Q: What does BEEF-vdW give for the point defect He_i^{×} in LuNi4Cd (space group F-43m) (24-atom supercell, referenced to the pure elements) (remark: doubtful: it includes the strain energy of another functional's geometry)?
A: The defect formation enthalpy ΔH_f is 4.2 eV.